Simulation summary

Ru(0001) (clean surface), reaction [C3H7O]* + Hf(NMe2)4 → NMe2* + [C3H7O]Hf(NMe2)3 (Hf(NMe2)4 = tetrakis(dimethylamido)hafnium) at a full inhibitor layer of isopropanol (bound by iPrOH → C3H7O* + ½ H2; 3.8 per nm²), 1.57 nm² cell by r2SCAN+rVV10 (remark: not checked against measurements) → energy of the adsorbed products relative to the separated reactants -0.63 eV
the reaction AlFI* → AlI* + F* on Al-terminated Al3Ti(110) by r2SCAN+rVV10//rev-vdW-DF2 (remark: this method puts whole depositions too far uphill) → reaction energy E<sub>rxn</sub>, non-interacting separate adsorbates 0.50 eV
CH<sub>2</sub>N(ads) → HCN(ads) + H(ads) on HfN(100) with mixed Hf/N termination by RPBE//rev-vdW-DF2 (remark: not checked against measurements; the program warned about an electronic state) → reaction energy E<sub>rxn</sub>, non-interacting separate adsorbates 0.05 eV
Ir(CH<sub>2</sub>CHCH)_ads → Ir_ads + CH<sub>2</sub>CHCH_ads step on the Al/Ir-terminated IrAl(110) surface by r2SCAN+rVV10//rev-vdW-DF2 (remark: this method puts whole depositions too far uphill) → reaction energy E<sub>rxn</sub>, non-interacting separate adsorbates 1.03 eV
Si(100)-(2×1), with one H on each dimer atom, reaction Si2H6 → SiH2(SiH3)* + H* (opening one of the surface's Si-Si bonds), 1.18 nm² cell by optB88-vdW//r2SCAN+rVV10 (remark: not checked against measurements) → energy of the adsorbed products relative to the separated reactants -0.50 eV
W–O bond scission in WO(N(CH<sub>3</sub>)<sub>2</sub>)* to form W(N(CH<sub>3</sub>)<sub>2</sub>)* and O* on W(110) by RPBE//rev-vdW-DF2 (remark: this method puts whole depositions too far uphill) → reaction energy E<sub>rxn</sub>, non-interacting separate adsorbates 0.51 eV
native oxide of molybdenum, modeled as amorphous MoO<sub>3</sub> with 4.1 OH per nm², reaction [C4H9O3P]H* + MoO2Cl2 → [C4H9O3P]MoO2Cl* + HCl at a full inhibitor layer of butylphosphonic acid (bound by BuPO3H2 + OH* → PC4H10O3* + H2O; 3.4 per nm²), less one molecule per cell,, 1.46 nm² cell by optB88-vdW//r2SCAN+rVV10 (remark: not checked against measurements; one patch of a glass that a learned potential made; the reference layer relaxed to a lower form) → energy of the adsorbed products relative to the separated reactants -0.63 eV
Mo(110)-(2×1)-O surface (0.5 ML, threefold hollow sites), reaction Si2Cl6 → SiCl3* + SiCl3* (dissociative adsorption; SiCl3 = trichlorosilyl), 1.12 nm² cell by r2SCAN+rVV10 (remark: not checked against measurements) → product energy referenced to the separated reactants -1.78 eV